| crystal | space group | system | theory | remark | highest optical phonon frequency at Γ [cm⁻¹] |
|---|---|---|---|---|---|
| S₃TeZn₄ | R3m | -4.5% uniaxial strain along [0001] | HSE06 | without LO-TO splitting | 350 |
| beryllium zinc oxide (BeZn₃O₄) | P4̄m2 | - | MACE-MPA-0+D3(BJ) (machine-learned potential) | without LO-TO splitting | 745 |
| intermetallic Pd₄AuSn | C2/m | +0.75% uniaxial strain along [001] | r2SCAN | without LO-TO splitting | 195 |
| strontium zinc oxide (Sr₂ZnO₃) | Pnma | +2% biaxial strain in the (100) plane | PBEsol | without LO-TO splitting | 525 |
| scandium tribromide | Pm3̄m | - | LDA | without LO-TO splitting | 195 |
| intermetallic Ti₂ZrRh | P4/mmm | - | HSE06 | without LO-TO splitting | 274 |
| BaPb3Ga4O10 | P1 | - | r2SCAN | without LO-TO splitting | 817 |
| BeBrCl₃Cu₂ | Cm | - | r2SCAN | without LO-TO splitting | 531 |
| AlMnSi | P4₂/mmc | - | SevenNet-l3i5 (machine-learned potential) | without LO-TO splitting | 447 |
| intermetallic MgTiRhIn | F4̄3m | - | LDA | without LO-TO splitting | 318 |
| IKO₆Sr₂ | R3̄ | -0.75% biaxial strain in the (11-20) plane | PBEsol | without LO-TO splitting | 697 |
| tantalum niobium nitride (Ta₃NbN₄) | Pmm2 | - | PBEsol | without LO-TO splitting | 623 |
| lutetium thallium carbide (Lu₃TlC) | Pm3̄m | on the lattice of La3TlC | PBEsol | without LO-TO splitting | 239 |
| AgAl₂C₂Cl₈CuO₂ | P1 | -0.75% uniaxial strain along [010] | rVV10 | without LO-TO splitting | 2111 |
| L12 TiAl3 | Pm-3m | - | optB86b-vdW | without LO-TO splitting | 348 |
| ω-niobium metal | - | +3% uniaxial strain along [1-100] | HSE06 | without LO-TO splitting | 197 |
| Mg₄S₄SeTeZn₂ | Cm | - | PET-OMat-S (machine-learned potential) | without LO-TO splitting | 339 |
| F₂Mg₂Te | I4/mmm | - | PBEsol | without LO-TO splitting | 356 |
| Cl₂Cs₂I₂Mg | I4/mmm | -2.25% uniaxial strain along [100], other dimensions held | r2SCAN | without LO-TO splitting | 209 |
| intermetallic Cu₃Ni₃Sn₂ | Fmmm | -1.5% biaxial strain in the (100) plane | PBEsol | without LO-TO splitting | 258 |
| ScAgCd2 | Fm-3m | - | PBEsol | without LO-TO splitting | 215 |
| yttrium cobalt aluminum silicide (Y₃CoAl₃Si₂) | P6̄2m | - | SG4 | without LO-TO splitting | 346 |
| indium aluminum antimonide (In₅AlSb₆) | P3m1 | - | PET-MAD-S 1.6 (machine-learned potential) | without LO-TO splitting | 308 |
| intermetallic SrCdSn | P6₃mc | - | HSE06 | without LO-TO splitting | 148 |